Calculated properties

melt-quenched amorphous InGaZnO4 (quench rate 270 K/ps), Zn atom (bonded to 4 O; 3.76 Å from the defect) at interstitial H (charge -1; as H on metal; nearest metals Zn at 1.6 Å, In at 2.1 Å, Ga at 2.3 Å, Ga at 2.9 Å and Ga at 3.0 Å) by LAK on r²SCAN geometries (remark: such values missed their lab check; a learned potential made the glass; usually not the lowest form at this charge) => C_Q (e²qQ/h) of ⁶⁷Zn 16.0 MHz